spinel ZnIn₂O₄ [No. 227] | G0W0 with the Wannier-Mott model (from r²SCAN) (remark: with the binding by the Wannier-Mott model) | computed optical bandgap at the G0W0/BSE level 3.12 eV | lowest direct exciton energy (G0W0+BSE) 3.16 eV